Computed values

Q: What does PBE give for AgCd2InS4 (Pmn21)?
A: The electron effective mass m* is 0.11 m0.

Task: estimate the PBE result for WC-type vanadium(III) nitride.
Answer: DOS(EF) 0.136 states/eV per atom

Task: estimate the r2SCAN result for AlScBi₂O₆ (P4/mmm) (remark: doubtful).
Answer: mh* (harmonic average over directions) 1.322 m0

Task: estimate the PET-MAD-S 1.6+D3(BJ) (machine-learned potential) result for HfSSe (P3m1) (+3% shear strain between [1-100] and [11-20]).
Answer: lowest Γ-point phonon frequency excluding acoustic modes (imaginary reported as negative) 120.0 cm-1